Computed values

Cu2CdGeS2Te2 (Fmm2) / LDA (remark: doubtful: it includes the strain energy of another functional's geometry) / energy of formation -0.25 eV per atom
AuGa2AlSb4 (C2/m) / r²SCAN+SOC / energy of formation 0.06 eV per atom
BeHg3Te4 (P-43m) / AM05 / energy of formation -0.18 eV per atom
Nb2TiAu2 (I4/mmm) / optB88-vdW (remark: doubtful: it includes the strain energy of another functional's geometry) / energy of formation -0.13 eV per atom
BeHg3TeS3 (R3m) / HSE06 / energy of formation -0.38 eV per atom
As3PSe6 (Pm) / rVV10 / energy of formation -0.07 eV per atom
MgAg5 (P-62m) / HSE06 / energy of formation -0.10 eV per atom
Ca2LaNbO6 (C2/m) / MACE-MPA-0 (machine-learned potential) / energy of formation -3.14 eV per atom
ordered TiSi0.5Ge0.5 (Amm2) / r2SCAN / energy of formation -0.70 eV per atom
Ca2SnO4 (Pbam) / LDA (remark: doubtful: it includes the strain energy of another functional's geometry) / energy of formation -2.90 eV per atom
CsCl2 (C2/m) / PBEsol+D3(BJ) / energy of formation -1.57 eV per atom
ZrMoC2 (P63/mmc) / PET-MAD-S 1.6 (machine-learned potential) / energy of formation -0.59 eV per atom
CuCdAlTe3 (Cm) / r2SCAN / energy of formation -0.46 eV per atom
CaZnGa3 (I-4m2) / BEEF-vdW / energy of formation -0.35 eV per atom
Ga3AlP3Sb (Amm2) / MACE-MPA-0 (machine-learned potential) / energy of formation -0.35 eV per atom
ZrPtGe (F-43m) / LDA+SOC (remark: doubtful: it includes the strain energy of another functional's geometry) / energy of formation -1.02 eV per atom
Sn2SSe2Te (P3m1) / RPA@r²SCAN / energy of formation -0.35 eV per atom
NiAg2Sn2 (P-6m2) / PBEsol / energy of formation -0.09 eV per atom
YNiZn4 (R3m) / SevenNet-l3i5 (machine-learned potential) / energy of formation -0.32 eV per atom
Cu2CaSiSe4 (I-42m) / HSE06 / energy of formation -0.84 eV per atom
Lu3Cu2AgO6 (C2/m) / r2SCAN / energy of formation -2.53 eV per atom
YSn2N3 (P-3m1) / PBEsol / energy of formation -0.27 eV per atom
LuInV2O8 (I-4m2) / r²SCAN+rVV10 / energy of formation -2.77 eV per atom
CaSiP2O8 (C2/m) / r²SCAN+D3(BJ)-ATM / energy of formation -2.82 eV per atom
AgCuN2 (C2/m) / r2SCAN / energy of formation 1.17 eV per atom
RaPtBr6 (R-3m) / SOGGA / energy of formation -1.13 eV per atom
CrB3 (R-3m) / PBEsol / energy of formation -0.30 eV per atom
La2Pt (I4/mcm) / MS0 / energy of formation -0.76 eV per atom
CsLiCdTe2 (I-4m2) / HSE06 / energy of formation -1.03 eV per atom
Mn7Ir (I4/mmm) / SevenNet-0 (machine-learned potential) / energy of formation -0.05 eV per atom
Ca4TeSBr2 (P2/m) / LDA / energy of formation -1.82 eV per atom
La4Zr4BiPb3 (I4mm) / PET-MAD-S 1.6 (machine-learned potential) / energy of formation -0.61 eV per atom